First-principles data

RuF₅* dissociation to RuF₄* + F* on C₂H₅/Ru(0001) with 4.9 C₂H₅ species/nm², surface cell area 1.02 nm²
functional: rev-vdW-DF2
remark: this method missed its lab check on clean surfaces' barriers; the layer has a lower arrangement that the search missed; the search may have missed a lower arrangement of the layer; further bonds break past the saddle
ΔΔE_TS (covered − clean, each vs. gas phase): 0.00 eV